* rhombohedral Hf$_2$ZrNbN$_4$(11-20) surface (R-3m), 4.7 Å thin film: HSE06 hybrid DFT vacuum work function 3.4 eV
* TiVN (P4/nmm), (100) surface, 6.0 Å film: rVV10 vacuum work function 3.8 eV
* Ni4Si (I4/m), (110) surface, 11.5 Å film: HSE06 hybrid DFT vacuum work function 4.5 eV
* tetragonal Ba$_5$CaMg$_4$(1 0 1) surface (P4/mmm), 12.7 Å thin film: r2SCAN meta-GGA vacuum work function 2.7 eV
* orthorhombic RhCo$_5$Ni$_2$(1 0 0) surface (Pmmn), 4.0 Å thin film: r2SCAN meta-GGA vacuum work function 5.0 eV
* Ag4CuAl3 (P2/m), (110) surface, 4.9 Å film: HSE06 hybrid DFT vacuum work function 4.4 eV
* trigonal MgLaNi$_2$Si$_2$(11-20) surface (P-3m1), 8.2 Å thin film: MS-B86bl vacuum work function 3.7 eV
* monoclinic Ag$_2$Al(0 0 1) surface (C2/c), 11.5 Å thin film: DFT (PBEsol) vacuum work function 4.7 eV
* monoclinic ZrTaW$_2$C$_4$(0 1 0) surface (P2$_1$/m), 6.2 Å thin film: r2SCAN meta-GGA vacuum work function 3.8 eV
* tetragonal WVO$_4$(1 0 0) surface (P-42$_1$m), 9.4 Å thin film: r2SCAN meta-GGA vacuum work function 5.3 eV
* monoclinic Rh$_2$CoSe$_6$(1 1 0) surface (C2/m), 14.3 Å thin film: DFT (PBEsol) vacuum work function 5.3 eV
* YCu4Al2 (I4/mmm), (101) surface, 7.9 Å film: DFT-LDA vacuum work function 4.9 eV
* monoclinic Ti$_4$InGa(1 0 0) surface (C2/m), 13.5 Å thin film: HSE06 hybrid DFT vacuum work function 3.6 eV
* AgTeSe4 (P2/c), (110) surface, 7.9 Å film: HSE06 hybrid DFT vacuum work function 5.2 eV
* cubic YRhSb(1 1 0) surface (F-43m), 6.9 Å thin film: AM05 vacuum work function 3.2 eV
* tetragonal ScPd$_5$Zn$_4$(1 1 0) surface (P4/mmm), 4.5 Å thin film: r2SCAN meta-GGA vacuum work function 4.2 eV